monoclinic PtHfS4 (P2/m), biaxial ε_∥ = -3.6%, (100) plane
functional: optB88-vdW
elastic strain energy: 26.50 meV/atom
avg. in-plane stress (+ = tension): -5.848 GPa

Mo3ReS8 (Imm2), +2.4% uniaxial strain along [100]
functional: PBE+D3(BJ)
elastic strain energy: 4.610 meV/atom
stress along the uniaxial loading direction (positive for tension): 3.446 GPa

trigonal Mg4S2SeTe (P3m1), -4.5% biaxial (0001) strain at constant perpendicular cell length
functional: PET-OMat-S (machine-learned potential)
elastic strain energy: 38.16 meV/atom
avg. in-plane stress (+ = tension): -5.568 GPa

MgZnO2 (Pmc21), +1% uniaxial strain along [100]
functional: rigid-ion Morse (force field)
elastic strain energy: 0.316 meV/atom
stress along the uniaxial loading direction (positive for tension): 0.859 GPa

trigonal AlGaAs2 (P3m1), biaxial ε_∥ = -1.5%, (0001) plane
functional: PET-OMAD-S+D3(BJ) (machine-learned potential)
elastic strain energy: 5.095 meV/atom
avg. in-plane stress (+ = tension): -2.574 GPa

paraelectric LiNbO3 (R-3c), +1.5% biaxial strain in the (0001) plane, other dimensions held
functional: SevenNet-0 (machine-learned potential)
elastic strain energy: 4.453 meV/atom
avg. in-plane stress (+ = tension): 4.099 GPa

W2TeO9 (P4/mmm), +2% biaxial strain in the (001) plane, other dimensions held
functional: PET-OMAD-S (machine-learned potential)
elastic strain energy: 18.51 meV/atom
avg. in-plane stress (+ = tension): 9.924 GPa

dolomite-type CdMgC2O6 (R-3), shear strain of +3.6% between the [1-100] and [0001] directions
functional: PBE
elastic strain energy: 1.613 meV/atom
shear stress τ: 1.335 GPa

tetragonal Cu3Mn2 (I4/mmm), +1% [100] uniaxial strain, lateral dimensions fixed
functional: MACE-MPA-0 (machine-learned potential)
elastic strain energy: 0.504 meV/atom
stress along the uniaxial loading direction (positive for tension): 1.221 GPa

In5P4Sb (R3m), -1% biaxial strain in the (11-20) plane
functional: PET-OMat-S (machine-learned potential)
elastic strain energy: 1.706 meV/atom
avg. in-plane stress (+ = tension): -0.997 GPa

rhombohedral Al4PAs2Sb (R3m), under uniaxial strain of +0.5% in the [0001] direction
functional: PBEsol
elastic strain energy: 0.210 meV/atom
stress along the uniaxial loading direction (positive for tension): 0.601 GPa

Si2GeP4 (P21/m), +1.5% uniaxial strain along [001]
functional: PBE
elastic strain energy: 0.991 meV/atom
stress along the uniaxial loading direction (positive for tension): 0.937 GPa